[ωB97M-V//r²SCAN+rVV10] a-Al2O3 with a surface OH coverage of 7.2 per nm², reaction O-[C3H9Si]* + MoO2Cl2 → O-MoO2Cl* + [C3H9Si]Cl at a full inhibitor layer of hexamethyldisilazane (bound by SiMe3(NHSiMe3) + H* → SiC3H9* + SiC3H11N; 2.7 per nm²), less one molecule per cell,, 1.11 nm² surface unit cell (remark: not checked against measurements; one patch of a glass that a learned potential made; the slab has a lower form): TS energy relative to separated reactants = 0.17 eV, ΔE‡ (from the adsorbed state) = 1.42 eV, adsorbed-product state energy with respect to the isolated reactants = -0.80 eV, reaction energy to the fully separated products, referenced to the separated reactants = -0.26 eV
[r²SCAN on r²SCAN+rVV10 geometries] Ta3N5 (amorphous), reaction Ta-N + H2O → Ta-OH + H-N of one molecule with one Ta-N bond, one bond selected for low E_TS, r = 2.06 Å, CN(attacked Ta) = 6 N, CN(leaving N) = 3 Ta, θ(Ta–N–Ta) = 103° and 119° relative to the bond (remark: barely checked against measurements; a learned potential made the glass; other bonds change too; probably about 0.2 eV too low, to judge by coupled cluster on molecules; the search is unsure in glasses with a metal; the attacked bond doesn't fully break): transition-state energy relative to the gas-phase molecule and pristine glass = 0.02 eV
[r²SCAN+rVV10] clean TiN (100) facet, reaction Ru(chd)(CO)3 → C9H7O3Ru* + H* (by C-H scission, on the surface's metal atoms; Ru(chd)(CO)3 = tricarbonyl(1,3-cyclohexadiene)ruthenium) at a full inhibitor layer of butanal (bound by butanal → C4H7O* + ½ H2; 5.6 per nm²), less one molecule per cell,, 1.78 nm² surface unit cell (remark: not checked against measurements; its electronic state is in doubt): TS energy relative to separated reactants = 1.61 eV, ΔE‡ (from the adsorbed state) = 2.24 eV, transition-state destabilization by the inhibitor (positive if raised), inhibited minus uninhibited surface at their respective best sites = 1.96 eV
[r²SCAN+rVV10] clean Ru(0001), reaction HfCp2Cl2 → Hf(C5H5)2Cl* + Cl* (HfCp2Cl2 = dichlorobis(cyclopentadienyl)hafnium) at a full inhibitor layer of butanethiol (bound by BuSH → C4H9S* + ½ H2; 5.7 per nm²), 1.57 nm² surface unit cell (remark: not checked against measurements; a surface atom is drawn up, over an unknown barrier; from a constrained structure, not a true saddle; the inhibitors move aside, over an unknown barrier): TS energy relative to separated reactants = 5.30 eV, ΔE‡ (from the adsorbed state) = 5.87 eV, transition-state destabilization by the inhibitor (positive if raised), inhibited minus uninhibited surface at their respective best sites = 7.54 eV
[ωB97M-V//r²SCAN+rVV10] model SiOCH: methylated a-SiO2, 2.8 Si-CH3 nm⁻², 1.4 OH nm⁻², reaction O-[C3H9Si]* + TaCl5 → O-TaCl4* + [C3H9Si]Cl at a full inhibitor layer of (dimethylamino)trimethylsilane (bound by SiMe3(NMe2) + H* → SiC3H9* + C2H7N; 0.7 per nm²), 1.45 nm² surface unit cell (remark: not checked against measurements; one patch of a glass that a learned potential made; the slab may have a lower form): TS energy relative to separated reactants = 0.99 eV, ΔE‡ (from the adsorbed state) = 1.58 eV, adsorbed-product state energy with respect to the isolated reactants = -0.86 eV, reaction energy to the fully separated products, referenced to the separated reactants = -0.23 eV
[optB88-vdW//r²SCAN+rVV10] 2×1-reconstructed Si(100) with both atoms of each dimer terminated by one H apiece, reaction RuO4 → RuO3* + O* (with further changes of bonds, opening one of the surface's Si-Si bonds, with one of its O inserted into a bond of the surface), 1.18 nm² surface unit cell (remark: r2SCAN+rVV10 missed its lab check on barriers; a higher saddle may lie on the way; a spin crossing wasn't calculated; a structure isn't fully relaxed; an unconfirmed saddle; other bonds change too; the path was followed in a higher electronic state): TS energy relative to separated reactants = -3.78 eV, largest step barrier relative to a minimum on the path = 0.22 eV
[HSE06-D3(BJ)//r²SCAN+rVV10] a-HfO2 with a surface OH coverage of 6.7 per nm², reaction [C5H7O2]* + Ru(EtCp)2 → EtCp* + [C5H7O2]Ru(EtCp)* (Ru(EtCp)2 = bis(ethylcyclopentadienyl)ruthenium) at a full inhibitor layer of acetylacetone (enol) (bound by Hacac + OH* → C5H7O2* + H2O; 3.3 per nm²), less one molecule per cell,, 1.19 nm² surface unit cell (remark: not checked against measurements; from a constrained structure, not a true saddle; one patch of a glass that a learned potential made): TS energy relative to separated reactants = 4.51 eV
[r²SCAN+rVV10] clean Cu(111), reaction Ru(EtCp)2 → C14H17Ru* + H* (by C-H scission; Ru(EtCp)2 = bis(ethylcyclopentadienyl)ruthenium) at a full inhibitor layer of 3-hexyne (bound by hexyne → C6H9* + ½ H2; 2.7 per nm²), 1.48 nm² surface unit cell (remark: not checked against measurements; an unconfirmed saddle; the inhibitors move aside, over an unknown barrier): TS energy relative to separated reactants = 1.15 eV, ΔE‡ (from the adsorbed state) = 1.82 eV, transition-state destabilization by the inhibitor (positive if raised), inhibited minus uninhibited surface at their respective best sites = 1.19 eV
[rev-vdW-DF2 on r²SCAN+rVV10 geometries] organosilicate glass (SiCOH) with 25% of the bridging O atoms replaced by CH2 (Si32C16O48H32 supercell), reaction Si-O + HCl → Si-Cl + H-O of one molecule with one Si-O bond, mean value for 3 representative bonds (remark: barely checked against measurements; the glass is a bond-switching model; probably about 0.2 eV too low, to judge by coupled cluster on molecules; at some sites the attacked bond doesn't fully break; a higher saddle may lie on the way; at some sites a higher saddle may lie on the way): transition-state energy relative to the gas-phase molecule and pristine glass = 1.54 eV, barrier to reaction from the molecule's energetically most favourable state beside the bond = 1.81 eV
[optB88-vdW//r²SCAN+rVV10] amorphous WO3 with 4.1 OH/nm² (model of the native oxide on W), reaction [C4H12NSi]H* + MoCl5 → [C4H12NSi]MoCl4* + HCl at a full inhibitor layer of bis(dimethylamino)dimethylsilane (bound by SiMe2(NMe2)2 + 2 H* → SiC4H13N* + C2H7N; 2.0 per nm²), 1.46 nm² surface unit cell (remark: not checked against measurements; one patch of a glass that a learned potential made; other bonds change too; the reference layer relaxed to a lower form): TS energy relative to separated reactants = -0.40 eV, ΔE‡ (from the adsorbed state) = 0.44 eV
[PBE0-D3(BJ) on r²SCAN+rVV10 geometries] a-SiC:H with 42 at.% H (modeled as Si40C44H60), reaction Si-H + H2O → Si-OH + H2 of one molecule with one Si-H bond, for a single 1.48 Å bond judged typical, the attacked silicon binding hydrogen at 1.48 Å and three carbon atoms at 1.85, 1.87 and 1.89 Å, the leaving hydrogen binding 1 Si (remark: barely checked against measurements; the glass is a bond-switching model; probably about 0.2 eV too low, to judge by coupled cluster on molecules): transition-state energy relative to the gas-phase molecule and pristine glass = 1.95 eV, barrier to reaction from the molecule's energetically most favourable state beside the bond = 2.25 eV
[r²SCAN+rVV10] a-TiO2 with a surface OH coverage of 4.1 per nm², reaction [C6H5N]H* + Hf(NMe2)4 → [C6H5N]Hf(NMe2)3* + HNMe2 (Hf(NMe2)4 = tetrakis(dimethylamido)hafnium) at a full inhibitor layer of aniline (bound by aniline + OH* → C6H6N* + H2O; 2.7 per nm²), less one molecule per cell,, 1.46 nm² surface unit cell (remark: not checked against measurements; one patch of a glass that a learned potential made): TS energy relative to separated reactants = -0.57 eV, ΔE‡ (from the adsorbed state) = 1.70 eV, adsorbed-product state energy with respect to the isolated reactants = -1.36 eV, reaction energy to the fully separated products, referenced to the separated reactants = -0.83 eV
[PBE0-D3(BJ) on r²SCAN+rVV10 geometries] Si3N4 (amorphous), reaction Si-N + H2 → Si-H + H-N of one molecule with one Si-N bond, one bond selected for low E_TS, r = 1.79 Å, CN(attacked Si) = 4 N, CN(leaving N) = 3 Si, θ(Si–N–Si) = 108° and 123° relative to the bond (remark: barely checked against measurements; a learned potential made the glass; other bonds change too; probably about 0.2 eV too low, to judge by coupled cluster on molecules): transition-state energy relative to the gas-phase molecule and pristine glass = 1.36 eV, barrier to reaction from the molecule's energetically most favourable state beside the bond = 0.67 eV
[HSE06-D3(BJ)//r²SCAN+rVV10] a-InGaZnO4 with a surface OH coverage of 6.9 per nm², reaction [C4H9S]* + Ru(tmm)(CO)3 → [C4H9S]Ru(tmm)(CO)2* + CO (Ru(tmm)(CO)3 = tricarbonyl(trimethylenemethane)ruthenium) at a full inhibitor layer of butanethiol (bound by BuSH + OH* → C4H9S* + H2O; 5.2 per nm²), 1.16 nm² surface unit cell (remark: not checked against measurements; a higher saddle may lie on the way; from a constrained structure, not a true saddle; one patch of a glass that a learned potential made; the slab has a lower form): TS energy relative to separated reactants = 2.67 eV, ΔE‡ (from the adsorbed state) = 3.20 eV
[r²SCAN+rVV10] clean W(110), reaction HfCpCl3 → C5H4Cl3Hf* + H* (by C-H scission; HfCpCl3 = trichloro(cyclopentadienyl)hafnium) at a full inhibitor layer of acetylacetone (enol) (bound by Hacac → C5H7O2* + ½ H2; 2.7 per nm²), 1.48 nm² surface unit cell (remark: not checked against measurements): TS energy relative to separated reactants = 2.44 eV, ΔE‡ (from the adsorbed state) = 3.01 eV, transition-state destabilization by the inhibitor (positive if raised), inhibited minus uninhibited surface at their respective best sites = 5.34 eV, adsorbed-product state energy with respect to the isolated reactants = 1.57 eV
[PBE0-D3(BJ) on r²SCAN+rVV10 geometries] Si28B6P4O75 glass (a borophosphosilicate with Si, B and P in the atomic proportions 14:3:2), reaction B-O + NH3 → B-NH2 + H-O of one molecule with one B-O bond, for cleavage of one typical 1.36 Å bond between the B under attack (bound to 3 O) and the departing O (bound to 1 B and 1 Si, bond angle 127°) (remark: barely checked against measurements; the glass is a bond-switching model; probably about 0.2 eV too low, to judge by coupled cluster on molecules): transition-state energy relative to the gas-phase molecule and pristine glass = 0.95 eV, barrier to reaction from the molecule's energetically most favourable state beside the bond = 1.77 eV
[optB88-vdW//r²SCAN+rVV10] wurtzite CoO(0001) with 5.7 bridging OH per nm² (a model of cobalt's native oxide), reaction MoCl5 → MoCl5* (between the inhibitors) at a full inhibitor layer of aniline (bound by aniline + OH* → C6H6N* + H2O; 3.6 per nm²), 1.40 nm² cell (remark: not checked against measurements; its electronic state is in doubt; the top may be a constrained point on the way into the layer; this method nearly closes the oxide's gap): TS energy relative to separated reactants = -1.24 eV
[r²SCAN on r²SCAN+rVV10 geometries] silicon-rich amorphous SiN:H containing 13 at.% hydrogen (modeled as Si52N56H16), reaction Si-N + H2 → Si-H + H-N of one molecule with one Si-N bond, mean value for 3 representative bonds (remark: barely checked against measurements; the glass is a bond-switching model; probably about 0.2 eV too low, to judge by coupled cluster on molecules; at some sites the attacked bond doesn't fully break; at some sites a higher saddle may lie on the way): transition-state energy relative to the gas-phase molecule and pristine glass = 2.59 eV, barrier to reaction from the molecule's energetically most favourable state beside the bond = 2.35 eV
[optB88-vdW//r²SCAN+rVV10] monoclinic ZrO2(-111), hydroxylated (4.5 bridging OH per nm²), reaction O-H* + MoCp2H2 → O-MoH(C5H5)2* + H2 (MoCp2H2 = bis(cyclopentadienyl)dihydridomolybdenum), 1.33 nm² surface unit cell (remark: r2SCAN+rVV10 missed its lab check on barriers): TS energy relative to separated reactants = 0.74 eV
[r²SCAN+rVV10] porous OSG (SiCOH) with CH3/Si = 2/3 (Si27C18O45H54 cell), reaction Si-O + NH3 → Si-NH2 + H-O of one molecule with one Si-O bond, at a typical Si–O–Si linkage of 152°, breaking bond 1.62 Å, target Si bonded to 3 O and 1 C, leaving O to 2 Si (remark: barely checked against measurements; the glass is a bond-switching model; probably about 0.2 eV too low, to judge by coupled cluster on molecules): transition-state energy relative to the gas-phase molecule and pristine glass = 1.54 eV, barrier to reaction from the molecule's energetically most favourable state beside the bond = 1.92 eV
[rev-vdW-DF2//r²SCAN+rVV10] clean Mo(110), reaction MoCp2H2 → C10H11Mo* + H* (by C-H scission; MoCp2H2 = bis(cyclopentadienyl)dihydridomolybdenum) at a full inhibitor layer of bis(dimethylamino)dimethylsilane (bound by SiMe2(NMe2)2 → SiC6H17N2* + ½ H2; 2.0 per nm²), 1.54 nm² surface unit cell (remark: not checked against measurements; the inhibitors move aside, over an unknown barrier; the top may be a constrained point on the way into the layer): TS energy relative to separated reactants = 1.04 eV, transition-state destabilization by the inhibitor (positive if raised), inhibited minus uninhibited surface at their respective best sites = 3.80 eV
[r²SCAN on r²SCAN+rVV10 geometries] non-crystalline SiOₓ of composition x = 1.5 (Si44O66 cell), reaction Si-Si + NH3 → Si-NH2 + H-Si of one molecule with one Si-Si bond, single reaction site chosen for low E_TS, 2.42 Å bond, first shell of attacked Si: 2 O and 2 Si, of leaving Si: 2 O and 2 Si, θ at the leaving atom = 102°, 111° and 117° relative to the bond (remark: barely checked against measurements; the glass is a bond-switching model; probably about 0.2 eV too low, to judge by coupled cluster on molecules): transition-state energy relative to the gas-phase molecule and pristine glass = 1.19 eV, barrier to reaction from the molecule's energetically most favourable state beside the bond = 1.21 eV
[rev-vdW-DF2 on r²SCAN+rVV10 geometries] hydrogenated amorphous silicon (a-Si:H) containing 10% hydrogen (H12Si108 supercell), reaction Si-Si + HF → Si-F + H-Si of one molecule with one Si-Si bond, one site selected for a low TS, d(Si–Si) = 2.45 Å, neighbors: 4 Si (attacked atom), 4 Si (leaving atom), angles to the bond at the leaving atom = 102°, 114°, 118° (remark: barely checked against measurements; a learned potential made the glass; other bonds change too; some cells of the glass have a lower form; probably about 0.2 eV too low, to judge by coupled cluster on molecules; the highest of 4 saddles; a higher saddle may lie on the way): transition-state energy relative to the gas-phase molecule and pristine glass = 0.51 eV
[r²SCAN on r²SCAN+rVV10 geometries] Sc2O3 (amorphous), reaction Sc-O + H2O → Sc-OH + H-O of one molecule with one Sc-O bond, lowest of all such bonds tested (remark: barely checked against measurements; a learned potential made the glass; probably about 0.2 eV too low, to judge by coupled cluster on molecules; the search is unsure in glasses with a metal; the molecule may have easier ways to react; the attacked bond doesn't fully break): transition-state energy relative to the gas-phase molecule and pristine glass = 0.11 eV